PBEsol on HSE06 geometries gives Mo in an interstitial position (Mo_i) in monoclinic HfO2 (charge -3, spin 1/2, about C1 symmetry, nucleus: O with 4 Hf at 2.17 to 2.28 Å and 1 Mo at 2.23 Å, 2.23 Å from the atom with the most spin) (remark: this charge is never the stable one) a ¹⁷O isotropic hyperfine coupling constant of -50.0 MHz, a ¹⁷O anisotropic hfi parameter (A∥ − a)/2 of -4.25 MHz, a ¹⁷O quadrupole coupling constant of -1.61 MHz and a Voronoi spin population of the atom of 0.034 electrons. HSE gives a Ge–N defect pair (GeSi–NO) in quartz (SiO2) (space group P3221, No. 154) (charge +1, spin 1, about C1 symmetry, nucleus: O with 2 Si at 1.58 to 1.64 Å, 2.6 Å from the atom with the most spin) a ¹⁷O isotropic hyperfine coupling constant of -6.47 MHz, a ¹⁷O anisotropic hfi parameter (A∥ − a)/2 of -5.63 MHz, a ¹⁷O quadrupole coupling constant of -5.01 MHz, a ηQ of 0.10, a Voronoi spin population of the atom of 0.064 electrons and a spin-up minus spin-down s occupation in the atom's PAW sphere of 0.002 electrons.